First-principles data

[r2SCAN meta-GGA] Fe3Ga5O12 [P-6m2]: spin-spiral energy gain over the lowest collinear state = 4.8 meV per magnetic atom, magnitude of the spin-spiral wave vector q = 764 ° per nm, pitch length of the magnetic spiral = 5 Å, canting angle from collinear alignment of the spin spiral's closest spins that rotate relative to each other = 60 degrees
[r2SCAN+U] MnFeIn₂O₆ [#160]: spin-spiral energy gain over the lowest collinear state = 9.9 meV per magnetic atom, magnitude of the spin-spiral wave vector q = 369 ° per nm, pitch length of the magnetic spiral = 10 Å, canting angle from collinear alignment of the spin spiral's closest spins that rotate relative to each other = 62 degrees
[r2SCAN+U] Sr₃V₅O₁₂ [#230]: spin-spiral energy gain over the lowest collinear state = 0.0 meV per magnetic atom, share of the cost of twisting the spins removed by exchange frustration = 15 %, canting angle from collinear alignment of the spin spiral's closest spins that rotate relative to each other = 0.00 degrees, magnitude of the spin-spiral wave vector q = 0 ° per nm
[r2SCAN+U] Be₄MnO₅ [#160]: spin-spiral energy gain over the lowest collinear state = 51.0 meV per magnetic atom, magnitude of the spin-spiral wave vector q = 434 ° per nm, pitch length of the magnetic spiral = 8 Å, canting angle from collinear alignment of the spin spiral's closest spins that rotate relative to each other = 60 degrees
[r2SCAN+U] Li4Co3CrO8 [R-3m]: spin-spiral energy gain over the lowest collinear state = 2.0 meV per magnetic atom, magnitude of the spin-spiral wave vector q = 424 ° per nm, pitch length of the magnetic spiral = 8 Å, canting angle from collinear alignment of the spin spiral's closest spins that rotate relative to each other = 60 degrees
[r2SCAN meta-GGA] Hf₂Mn₃Co [#166]: spin-spiral energy gain over the lowest collinear state = 0.0 meV per magnetic atom, magnitude of the spin-spiral wave vector q = 0 ° per nm, canting angle from collinear alignment of the spin spiral's closest spins that rotate relative to each other = 0.00 degrees, share of the cost of twisting the spins removed by exchange frustration = 10 %
[r2SCAN+U] FeVO₃ [#161]: spin-spiral energy gain over the lowest collinear state = 0.0 meV per magnetic atom, magnitude of the spin-spiral wave vector q = 0 ° per nm, canting angle from collinear alignment of the spin spiral's closest spins that rotate relative to each other = 0.00 degrees
[r2SCAN meta-GGA] Mg8VO9 [P-3m1]: spin-spiral energy gain over the lowest collinear state = 3.3 meV per magnetic atom, magnitude of the spin-spiral wave vector q = 808 ° per nm, pitch length of the magnetic spiral = 4 Å, canting angle from collinear alignment of the spin spiral's closest spins that rotate relative to each other = 60 degrees
[r2SCAN meta-GGA] Fe2B7 [Pbam]: spin-spiral energy gain over the lowest collinear state = 0.0 meV per magnetic atom, canting angle from collinear alignment of the spin spiral's closest spins that rotate relative to each other = 0.00 degrees, magnitude of the spin-spiral wave vector q = 0 ° per nm
[r2SCAN+U] CdMn₄O₅ [#82]: spin-spiral energy gain over the lowest collinear state = 6.4 meV per magnetic atom, magnitude of the spin-spiral wave vector q = 199 ° per nm, pitch length of the magnetic spiral = 18 Å, canting angle from collinear alignment of the spin spiral's closest spins that rotate relative to each other = 83 degrees
[r2SCAN+U] Mn₂SiO₆ [#136]: spin-spiral energy gain over the lowest collinear state = 0.0 meV per magnetic atom, share of the cost of twisting the spins removed by exchange frustration = 30 %, canting angle from collinear alignment of the spin spiral's closest spins that rotate relative to each other = 0.00 degrees, magnitude of the spin-spiral wave vector q = 0 ° per nm
[r2SCAN meta-GGA] LiNbO3-type FeInO₃: spin-spiral energy gain over the lowest collinear state = 0.0 meV per magnetic atom, share of the cost of twisting the spins removed by exchange frustration = 20 %, canting angle from collinear alignment of the spin spiral's closest spins that rotate relative to each other = 0.00 degrees, magnitude of the spin-spiral wave vector q = 0 ° per nm
[r2SCAN+U] Fe₂TiO₅ [#12]: spin-spiral energy gain over the lowest collinear state = 8.7 meV per magnetic atom, magnitude of the spin-spiral wave vector q = 426 ° per nm, pitch length of the magnetic spiral = 8 Å
[r2SCAN+U] Ruddlesden–Popper Sr₃V₂O₇: spin-spiral energy gain over the lowest collinear state = 0.0 meV per magnetic atom, share of the cost of twisting the spins removed by exchange frustration = 5 %, canting angle from collinear alignment of the spin spiral's closest spins that rotate relative to each other = 0.00 degrees, magnitude of the spin-spiral wave vector q = 0 ° per nm
[r2SCAN+U] Cu₈Cr₄Ge₇O₂₄ [#10]: spin-spiral energy gain over the lowest collinear state = 1.3 meV per magnetic atom, magnitude of the spin-spiral wave vector q = 268 ° per nm, pitch length of the magnetic spiral = 13 Å, canting angle from collinear alignment of the spin spiral's closest spins that rotate relative to each other = 80 degrees
[r2SCAN meta-GGA] Mn₆CoIr [#139]: spin-spiral energy gain over the lowest collinear state = 0.0 meV per magnetic atom, magnitude of the spin-spiral wave vector q = 0 ° per nm, canting angle from collinear alignment of the spin spiral's closest spins that rotate relative to each other = 0.00 degrees, share of the cost of twisting the spins removed by exchange frustration = 55 %